Simulation summary

At the PBEsol ΔSCF on r2SCAN geometries level, the point defect V_O in m-HfO2 (charge 0, on the O site with 4 Hf at 2.14 to 2.25 Å, atom: Hf with 6 O at 2.04 to 2.23 Å, 2.1 Å from the defect) (remark: such values missed their lab check, which had only other elements; the frozen core may make Hf's shifts 10 to 20% too large) shows a ΔEB(Hf 4f) relative to the perfect crystal of -0.59 eV.